Calculated properties

Calculations on GeSi5C2 (R3m) with PBEsol yield a lattice constant a of 3.298 Å, a c-axis length of 36.59 Å, a D_calc of 3.428 g/cm^3, a nearest-neighbor distance averaged over all atoms of 2.074 Å, a shortest C–X distance (X in the first shell) of 1.903 Å and a longest C–X distance (X = first-shell neighbor) of 1.995 Å.
Calculations on Sn3S5Se (#156) with PBE+D3(BJ) yield a lattice constant a of 3.696 Å, a c-axis length of 17.50 Å, a D_calc of 4.773 g/cm^3, a nearest-neighbor distance averaged over all atoms of 2.602 Å, a shortest Sn–X distance (X in the first shell) of 2.589 Å and a longest Sn–X distance (X = first-shell neighbor) of 2.687 Å.
With r2SCAN, we obtain for Ti2IrPdSi4 (#6) (uniaxially strained by -0.75% along [010]) a lattice constant a of 4.777 Å, a unit cell dimension b of 3.868 Å, a c-axis length of 6.390 Å, a D_calc of 7.244 g/cm^3, a nearest-neighbor distance averaged over all atoms of 2.458 Å and a shortest Ir–X distance (X in the first shell) of 2.395 Å.
Calculations on an ultrathin sheet of Al4TeSe2S with LDA yield a lattice constant a of 3.743 Å, a unit cell dimension b of 6.444 Å, a nearest-neighbor distance averaged over all atoms of 2.413 Å, a thickness between the outermost atoms of 5.135 Å, a shortest Te–X distance (X in the first shell) of 2.613 Å and a longest Te–X distance (X = first-shell neighbor) of 2.636 Å.
Calculations on Ba2TiSnO6 (#225) with PBE yield a lattice constant a of 8.204 Å, a D_calc of 6.462 g/cm^3 and a nearest-neighbor distance averaged over all atoms of 2.187 Å.
With PBE, we obtain for TiWO4 (#65) (biaxially strained by -2.4% in the (001) plane) a lattice constant a of 6.515 Å, a unit cell dimension b of 6.751 Å, a c-axis length of 2.936 Å, a D_calc of 7.603 g/cm^3, a nearest-neighbor distance averaged over all atoms of 1.961 Å and a shortest W–X distance (X in the first shell) of 1.943 Å.
Calculations on zirconium(IV) oxide (#137) (uniaxially strained by +2% along [110]) with PBEsol yield a lattice constant a of 3.614 Å, a c-axis length of 5.163 Å, a D_calc of 6.070 g/cm^3, a nearest-neighbor distance averaged over all atoms of 2.083 Å, a shortest Zr–X distance (X in the first shell) of 2.083 Å and a longest Zr–X distance (X = first-shell neighbor) of 2.083 Å. In the lab, unstrained ZrO2 (tetragonal, P42/nmc) shows a = 5.11 Å (face-centred fluorite-type cell) and a density of 6.1 g/cm³.
With PBE, we obtain for TiWO5 (#38) (biaxially strained by -1.5% in the (100) plane) a lattice constant a of 3.794 Å, a unit cell dimension b of 3.768 Å, a c-axis length of 12.65 Å, a D_calc of 5.724 g/cm^3, a nearest-neighbor distance averaged over all atoms of 1.884 Å and a shortest W–X distance (X in the first shell) of 1.809 Å.
With PBE, we obtain for Al2TaNbN4O2 (P1) (-1% biaxial strain in the (001) plane) a lattice constant a of 5.397 Å, a unit cell dimension b of 5.775 Å, a c-axis length of 5.886 Å, a D_calc of 4.213 g/cm^3, a nearest-neighbor distance averaged over all atoms of 1.832 Å and a shortest Al–X distance (X in the first shell) of 1.767 Å.
With PBE, we obtain for Mn6IrPt (P-6m2) (+1.5% biaxial strain in the (0001) plane) a lattice constant a of 5.276 Å, a c-axis length of 4.006 Å, a D_calc of 12.33 g/cm^3, a nearest-neighbor distance averaged over all atoms of 2.447 Å, a shortest Ir–X distance (X in the first shell) of 2.599 Å and a longest Ir–X distance (X = first-shell neighbor) of 2.642 Å.
With PBE, we obtain for Fe3P2O10 (#12) a lattice constant a of 13.63 Å, a unit cell dimension b of 5.249 Å, a c-axis length of 5.173 Å, a D_calc of 3.720 g/cm^3, a nearest-neighbor distance averaged over all atoms of 1.655 Å and an angle β between the conventional lattice vectors a and c of 110.0 °.
With PBE+U, we obtain for NaFeTiO4 (#62) a lattice constant a of 9.324 Å, a unit cell dimension b of 3.001 Å and a c-axis length of 11.43 Å.